Calculated properties

## HfTaSi (P4/nmm), (100) surface, 11.3 Å film
LDA results
density of states within about 0.2 eV of the Fermi energy: 0.729 states/eV per atom